{"formula": "Ta3Nb4VC6N2", "sg": "Cm", "xc": "DFT-PBE", "remark": "doubtful: it includes the strain energy of another functional's geometry", "energy relative to the composition-weighted average of Ta3Nb4VN8 and Ta3Nb4VC8 in their Cm forms [meV atom⁻¹]": -9.765}